Computed values

crystal, space group, functional, result
CsCdPuTe3, Cmcm, r2SCAN+rVV10, effective mass of holes in the c direction 0.33 m_0; hole eff. mass (a direction) 0.97 m_0; m_h* (∥ b) 1.9 m_0
Na3O5Tc, P3_121, DFT-r2SCAN, effective mass of holes in the c direction 9.4 m_0
C10H19Cl2N5O2, P21, r2SCAN+rVV10, hole eff. mass (a direction) 8.6 m_0; m_h* (∥ b) 25 m_0
Sr2TaMoO6, P21/c, r2SCAN+U, m_h* (∥ b) 1.6 m_0; hole eff. mass (a direction) 1.6 m_0
Rb3NpO4(OH)2·H2O, P2_1/c, DFT-r2SCAN, hole eff. mass (a direction) 7.4 m_0; m_h* (∥ b) 24 m_0
MgV4O10, P-1, r2SCAN+U, hole effective mass m_h* at 34° from the b* axis 1.7 m_0; m_h at 7° to [001] 3.7 m_0
CsHoIn2Br6, R3, r2SCAN+rVV10, hole eff. mass (ab plane) 1.6 m_0; effective mass of holes in the c direction 6.2 m_0
Cl9Cs3InV2, C2/m, r2SCAN+U+rVV10, hole eff. mass (a direction) 19 m_0
O3PbRb4, Pbca, DFT-r2SCAN, effective mass of holes in the c direction 2.5 m_0; hole eff. mass (a direction) 6.3 m_0; m_h* (∥ b) 8.6 m_0
Co2As2O7, P-1, r2SCAN+U, hole eff. mass (a direction) 5.0 m_0
HfLiS4Y, Imma, DFT-r2SCAN, hole eff. mass (a direction) 0.36 m_0; effective mass of holes in the c direction 1.2 m_0; m_h* (∥ b) 2.2 m_0
MgO9Os2Sr3, P-3m1, DFT-r2SCAN, hole eff. mass (ab plane) 1.9 m_0; effective mass of holes in the c direction 4.2 m_0
Bi4FeS7, C2/m, DFT-r2SCAN, m_h* (∥ b) 9.5 m_0
Cl9Cs3NaV2, C2/m, r2SCAN+U+rVV10, hole effective mass along a direction 15° from [101] 6.8 m_0; m_h* (∥ b) 44 m_0
AlH3Na, Imm2, DFT-r2SCAN, hole eff. mass (a direction) 0.39 m_0; effective mass of holes in the c direction 2.1 m_0
HoIrF7, P21, DFT-r2SCAN, m_h* along [101] 21 m_0; m_h* (∥ b) 26 m_0
InTaO4, Cmmm, DFT-r2SCAN, hole eff. mass (a direction) 1.9 m_0; effective mass of holes in the c direction 2.0 m_0; m_h* (∥ b) 2.3 m_0
C4H6LiN3O6, P-1, r2SCAN+rVV10, m_h at 2° to [001] 2.9 m_0; hole effective mass along a direction 14° from [1−10] 32 m_0
tetragonal ErLiO2, -, DFT-r2SCAN, hole eff. mass (ab plane) 0.60 m_0
Cd3O4Zn, Pmn2_1, DFT-r2SCAN, m_h* (∥ b) 1.5 m_0; hole eff. mass (a direction) 1.5 m_0; effective mass of holes in the c direction 2.6 m_0
K2MnTe2, Ibam, r2SCAN+rVV10, effective mass of holes in the c direction 2.0 m_0; hole eff. mass (a direction) 11 m_0; m_h* (∥ b) 13 m_0
K2Ni3S4, Fddd, DFT-r2SCAN, hole eff. mass (a direction) 1.6 m_0; m_h* (∥ b) 1.6 m_0
Cr2MgO8Sr, P-3m1, DFT-r2SCAN, hole eff. mass (ab plane) 1.6 m_0
B5Be2O11Y, Pna2_1, DFT-r2SCAN, effective mass of holes in the c direction 4.3 m_0; m_h* (∥ b) 7.4 m_0